We ran r²SCAN with spin-orbit coupling on orthorhombic SrLiSb (Pnma) and found that its band gap by r2SCAN with spin-orbit coupling is 0.87 eV.
When orthorhombic Pb2Pt3Se2 (Cmcm) is calculated with r²SCAN with spin-orbit coupling, the band gap by r2SCAN with spin-orbit coupling is 0.00 eV.